Calculated properties

ωB97M-V/SMD//B3LYP-D4 with no outer waters gives [WO(C2H4NO2)(OH)2(H2O)](aq) (distorted octahedral, doublet, ligand bound by 1 amine N and 1 carboxyl O; ligand, in any protonation state: glycinate) a Wiberg bond index (WBI) for W–O(carboxyl) of 0.47, a W–N(amino) WBI of 0.26, a W–O(oxo) Wiberg bond order of 1.74, a lowest W–hydroxide bond order (Wiberg) of 0.75, a largest W–O(hydroxo) Wiberg bond index of 0.80 and a W–O(water) Wiberg bond order of 0.32. TASK predicts that interstitial O atom in the vicinity of the a-SiO2/a-InGaZnO4 interface (5.1 Å deep into amorphous InGaZnO4 (interface 1), Q = +2 bonded to 1 O, Q = 0 bonded to 1 Ga + 1 In + 1 Zn) (remark: one site in one model; includes a wider rearrangement of the stack; the defect moves or rebonds away from this site; not converged with the cell's size; its depth differs with its charge; the same calculation in HSE06 missed its lab check) has a disproportionation energy U_eff for 2 D^q → D^(q+1) + D^(q−1), q = +1 of -0.89 eV. r2SCAN+rVV10 predicts that the etch step (*Si)SiF3 + Cl(g) → *Si• + SiClF3(g) (Cl• breaking the last Si-Si back bond; once the site has reacted with 2 F2) on F-terminated Si(111) with one F per top-layer Si atom (surface area of 1.15 nm² per cell) (remark: an adsorbed atom starts beneath the surface) has a r(Si-Cl) at the TS, bond formed of 2.82 Å, a Si-Si interatomic distance at the saddle point, a bond the reaction breaks of 2.41 Å and a lower-bound estimate of the imaginary harmonic frequency at the transition state of 181 cm^-1. r2SCAN with half a core hole predicts that an O atom (neighbours In at 2.13 Å (which has 6 O), In at 2.17 Å (5 O), In at 2.18 Å (5 O), In at 2.24 Å (5 O)) in amorphous indium zinc oxide with an atomic In:Zn ratio of 2:1 (melt-quench model no. 2, without defects, 1 eV smearing, energy calibration from the experimental ZnO peak position) (remark: such values missed their lab check; a learned potential made the glass) has an O K-edge absorption onset at a cross section of 0.25 Mb of 531.34 eV, a center of gravity of the O K-edge absorption from 528 to 548 eV of 538.39 eV, an oxygen K-edge absorption peak energy (1st of 3 peaks) of 533.3 eV, a position of the 2nd of 3 oxygen K-edge absorption peaks of 539.7 eV and a position of the 3rd of 3 oxygen K-edge X-ray absorption peaks of 545.7 eV. r2SCAN+rVV10 gives a freestanding (100)-oriented Hf0.5Zr0.5O2 thin film 3 cation layers thick, cut from the ferroelectric orthorhombic Pca2_1 phase (polar axis along c, alternating Hf and Zr planes, clean surfaces) (remark: not checked against measurements; it may have no barrier to the lower form; only metastable) a cation interlayer distance d_1,2, counted from the positive polar face of 2.676 Å and a cation interlayer distance d_2,3, counted from the positive polar face of 2.606 Å. HISS gives a defect pair of an indium vacancy and a magnesium-on-zinc substitution (VIn–MgZn) in InGaZnO4 (space group #10) (cation-ordered structure, In site coordinated by 6 O, average distance 2.19 Å, total magnetic moment 2 μB for q = -1 and 1 μB for q = -2) (remark: the same atoms are lower as another defect; such values missed their lab check) a spectral width of the emission at T = 0 K (e⁻ capture, initial q = -1) of 0.53 eV. r2SCAN predicts that an In atom (with a share of the trapped electrons; neighbours O at 2.08, 2.23, 2.29 and 2.34 Å; nearest metal In at 2.87 Å; 2.04 Å from the defect) at an O vacancy holding one H (charge -1; as H on metal; the missing O was bonded to 4 In; nearest metals In at 2.0 Å, In at 2.1 Å, In at 2.3 Å, In at 2.4 Å and In at 3.8 Å) in amorphous indium gallium oxide with an atomic In:Ga ratio of 1:1 (remark: a learned potential made the glass; it may ionize in a larger cell; metals trap two of the electrons, and in HSE06 such forms are almost never as stable as charge +1) has an increase in s-electron count within the atomic sphere relative to the same atom without the defect of 0.15. rev-vdW-DF2 predicts that the band of the C-H stretch of CH3 bonded to C (the lower in wavenumber of 2 such; one mode per cell) at the reacting site after the step O-H* + AlEt3 → O-AlEt2* + C2H6 on hydroxylated monoclinic HfO2(-111), with 2.3 terminal OH and 2.3 bridging OH per nm² (1.3 nm² cell) (remark: such values missed their lab check in r2SCAN+rVV10; the product may have lower forms) has a harmonic vibrational frequency of 2859 cm^-1.